{"compound": "clinopyroxene CaZnGe2O6", "space_group": "C2/c, #15", "method": "DFT (r2SCAN)", "r2SCAN coherence fraction κC/(κP + κC) at 300 K [%]": 13, "ratio of maximum to minimum directional lattice thermal conductivity at 300 K from the Boltzmann transport equation with the r2SCAN functional": 1.78, "minimum over directions of the lattice thermal conductivity κl at 300 K from r2SCAN Boltzmann transport [W/m·K]": 3.15, "mean relative phonon linewidth at 300 K (r2SCAN) [%]": 2.4, "maximum directional lattice thermal conductivity at 300 K from the Boltzmann transport equation with r2SCAN [W/m·K]": 5.61, "phonon mean free path at 50% cumulative lattice thermal conductivity at 300 K (BTE, r2SCAN) [nm]": 22.9}